Compound, Space group, Theory, Result
Sr2GaAl3, Pmm2, r2SCAN, electric field gradient Vzz at Ga 5.44 ×10²¹ V/m²; asymmetry parameter η of the Ga EFG tensor 0.04; modulus of the gallium nuclear quadrupole coupling e²Qq/h 22.5 MHz; highest ν_NQR(Ga) 11.3 MHz
BiCa3P, C2/c, r²SCAN+rVV10, electric field gradient Vzz at Bi 8.51 ×10²¹ V/m²; asymmetry parameter η of the Bi EFG tensor 0.74; modulus of the bismuth nuclear quadrupole coupling e²Qq/h 86.8 MHz; highest ν_NQR(Bi) 13.8 MHz
ThY3Na3Te8, R-3m, r²SCAN+rVV10, electric field gradient Vzz at Na -0.037 ×10²¹ V/m²; asymmetry parameter η of the Na EFG tensor 0.47; modulus of the sodium nuclear quadrupole coupling e²Qq/h 0.093 MHz; highest ν_NQR(Na) 0.048 MHz; electric field gradient Vzz at Y -0.35 ×10²¹ V/m²; asymmetry parameter η of the Y EFG tensor 0.75
La2PdAg, P21/m, r2SCAN, electric field gradient Vzz at Pd 3.59 ×10²¹ V/m²; asymmetry parameter η of the Pd EFG tensor 0.81; modulus of the palladium nuclear quadrupole coupling e²Qq/h 57.2 MHz; highest ν_NQR(Pd) 15.6 MHz; electric field gradient Vzz at Ag -6.69 ×10²¹ V/m²; asymmetry parameter η of the Ag EFG tensor 0.88
Sr2Sn(Se4)(OH)6·6H2O, P-1, r²SCAN+rVV10, electric field gradient Vzz at Sr 3.12 ×10²¹ V/m²; asymmetry parameter η of the Sr EFG tensor 0.79; modulus of the strontium nuclear quadrupole coupling e²Qq/h 23.0 MHz; highest ν_NQR(Sr) 3.64 MHz; electric field gradient Vzz at Sn -3.19 ×10²¹ V/m²; asymmetry parameter η of the Sn EFG tensor 0.75
AlPd14Fe, P4/mmm, r2SCAN, electric field gradient Vzz at Fe -2.17 ×10²¹ V/m²; asymmetry parameter η of the Fe EFG tensor 0.00; electric field gradient Vzz at Al -0.40 ×10²¹ V/m²; asymmetry parameter η of the Al EFG tensor 0.00; modulus of the aluminum nuclear quadrupole coupling e²Qq/h 1.43 MHz; highest ν_NQR(Al) 0.430 MHz
Ga2MoTi5, P-4m2, r2SCAN, electric field gradient Vzz at Mo 16.2 ×10²¹ V/m²; asymmetry parameter η of the Mo EFG tensor 0.00; modulus of the molybdenum nuclear quadrupole coupling e²Qq/h 8.60 MHz; highest ν_NQR(Mo) 2.58 MHz; electric field gradient Vzz at Ga 0.96 ×10²¹ V/m²; asymmetry parameter η of the Ga EFG tensor 0.42
TbPdAl, P-62m, r2SCAN, electric field gradient Vzz at Al -1.10 ×10²¹ V/m²; asymmetry parameter η of the Al EFG tensor 0.30; modulus of the aluminum nuclear quadrupole coupling e²Qq/h 3.91 MHz; highest ν_NQR(Al) 1.15 MHz